Calculated properties

With DFT-PBEsol, we obtain for AlFeCo2 (Fm-3m) (uniaxially strained by -2.4% along [001]) a volume of 11.1 Å³ per atom.